DFT results

According to harmonic transition-state theory on rev-vdW-DF2, the loss of SiCl from cyclo[C(CH2CH3)(SiCl)CHCHCHCH](a) to give EtCp(a) + SiCl(a) on NiSi (Ni/Si-terminated (111) surface) (remark: this method missed its lab check on barriers; the surface itself rearranges) has a log10 k_fwd (s⁻¹) at 200 °C of 6.6, a log10 k_fwd (s⁻¹) at 300 °C of 7.8 and a log10 k_fwd (s⁻¹) at 400 °C of 8.7.
At the harmonic transition-state theory on optB88-vdW//rev-vdW-DF2 level, the reaction AlBrI* → AlI* + Br* on Al/Sc-terminated Al3Sc(111) (remark: the same calculation in rev-vdW-DF2 missed its lab check on barriers) shows a log10 k_fwd (s⁻¹) at 200 °C of 10.9, a log10 k_fwd (s⁻¹) at 300 °C of 11.2, a log10 k_fwd (s⁻¹) at 400 °C of 11.4 and a log10 of the backward rate constant in site⁻¹ s⁻¹ at 300 °C and unit coverages of 10.4.